Computed values

Mg2LaP2 (P-3m1) by r2SCAN meta-GGA (remark: metallic, and in good metals electrons carry most of the heat) → Debye-averaged speed of sound 4.00 km/s, longitudinal sound velocity along the fastest direction 6.54 km/s, slowest speed of sound in any crystal direction 3.30 km/s, characteristic acoustic impedance of the polycrystalline material 22.8 MRayl, amorphous limit of the lattice thermal conductivity at 300 K from the Cahill model 0.84 W m-1 K-1
Pr4N3 (R-3m) by r2SCAN meta-GGA (remark: 4f moments left out) → maximum local magnetic moment 0.03 μ_B, saturation magnetization 0.03 T, magnitude of the spin polarization at the Fermi level 34 %
Fe4Ni (R-3m) by r2SCAN meta-GGA → magnetic moment 2.42 μ_B/atom [experiment: Fe0.8Ni0.2 (alloy): saturation moment per atom 2.22 μB]
Ba5SbTe2I2 (C2/m) by r2SCAN+rVV10 → heat of formation -1.85 eV/atom
Ba2Zr7O16 (R-3) by Boltzmann equation in the hybrid HSE06 → HSE06 BTE fraction of phonon thermal conductivity arising from intermode tunneling at 300 K 14.72 %, ratio of largest to smallest principal lattice thermal conductivity at 300 K from the phonon Boltzmann equation at the HSE06 level 1.31, LTC in the most thermally resistive direction at 300 K from the phonon Boltzmann equation at the HSE06 level 4.32 W m-1 K-1, mean relative phonon linewidth at 300 K (BTE, HSE06) 2.69 %, orientationally averaged κph at T = 300 K from the BTE with HSE06 force constants 4.77 W m-1 K-1, isotropically averaged κph for 20 nm grains at 300 K at the HSE06 level 2.25 W m-1 K-1
MnMoV2B4 (Pmm2) by r2SCAN meta-GGA → average volume per atom 9.2 Å³/atom
Ti4YN6 (Cmcm) by r2SCAN meta-GGA → heat of formation -1.83 eV/atom
Ca5ScO6 (C2/m) by r2SCAN meta-GGA → ρ(300 K) for 8 nm × 8 nm wire (r2SCAN, SOC-corrected where applicable) 55.8 μΩ-cm, τ_Drude(300 K) 19.6 fs, phonon contribution to the resistivity at 77 K from Ziman's formula with the r2SCAN functional and any spin-orbit coupling (SOC) correction 0.98 μΩ-cm, unscreened plasma frequency ωp from the r²SCAN functional 3.10 eV, r2SCAN phonon-limited temperature coefficient of resistivity α at 300 K with any correction for spin-orbit coupling 0.463 % per K, resistivity anisotropy ρ_max/ρ_min (r2SCAN, with any spin-orbit correction) 1.27
Be3Ni2Zr (P6/mmm) by r2SCAN+rVV10 (remark: the magnetic order is undecided) → magnetic moment 0.05 μ_B/atom
W8Sn5O22 (P6_3/m), element: Sn by r2SCAN, harmonic → lowest zone-center optical phonon frequency from r2SCAN (imaginary modes shown as negative) 27 cm-1, highest Γ-point phonon frequency without LO-TO splitting (r2SCAN) 901 cm-1, ω_min at cell-doubling q-points (r2SCAN, negative if imaginary) 17 cm-1, r2SCAN imaginary soft-mode frequency (most negative value, 0 if none) 0 cm-1, r²SCAN maximum phonon frequency ω_max 901 cm-1, centre of gravity of the r²SCAN vibrational density of states 352 cm-1
TiN4O12 (P2_1/c) by r2SCAN+rVV10 → shear modulus G 7 GPa, elastic modulus (E) 19 GPa
SrLiSb (Pnma) by G₀W₀@r2SCAN, with spin-orbit coupling where it matters, at 300 K → G0W0 hole density-of-states effective mass 0.34 m₀
Ru8Fe (I4/mmm) by r2SCAN+DMFT at 600 K with a fixed double counting, paramagnetic, with an assumed rate for phonons (remark: with mostly assumed scattering) → DMFT resistivity at 600 K 13 μΩ-cm, DMFT Seebeck coefficient at 600 K 1.2 uV/K
Ta2N (P-3m1) by phonons alone in r2SCAN, at 300 K → electron mean free path λ at 300 K (r2SCAN) 5.6 nm
In4AsP3 (Amm2) by HSE06 with spin-orbit coupling where it matters, averaged at 300 K, over all directions → HSE06 mean hole effective mass mh* 0.47 m₀
W2Ba5N7 (P-1) by r2SCAN meta-GGA → magnetic moment 0.00 μ_B/atom
TiZr2N2 (C2/m) by r2SCAN meta-GGA → bulk elastic modulus 203 GPa
Zr3Al2O (P4132), (211) surface by r2SCAN meta-GGA → work function φ 3.41 eV
La2CaSb2 (I4/mmm) by r2SCAN+rVV10 → heat of formation -1.24 eV/atom
MgP2 (Pna2_1) by HSEsol → calculated band gap Eg 1.95 eV
Li3ZnAl2 (I41/amd) by r2SCAN meta-GGA → magnetic moment 0.00 μ_B/atom
Nb3Mo3AlSn (R3) by r2SCAN+rVV10 → average volume per atom 16.8 Å³/atom
Mo2VTi2 (I4/mmm) by r2SCAN meta-GGA → average volume per atom 15.6 Å³/atom
BeSiSb2 (I-42d) by AMSET without the carriers' screening of phonons (r2SCAN's bands fitted to HSE06's, with spin-orbit coupling) → relative contribution of polar optical phonons to hole scattering in the pure crystal at 600 K 64 %, AMSET p-type PF_best/PF_worst at 600 K and the optimal doping for the best axis 1.1, (S²σ)_max for hole doping along the highest-PF axis (AMSET, T = 600 K) 58.1 μW/(cm K²), AMSET electrical conductivity at 600 K for a hole concentration of 10¹⁹ cm⁻³ 426 S/cm, AMSET-calculated mobility at 600 K for a hole concentration of 10¹⁹ cm⁻³ 266 cm²/(V s)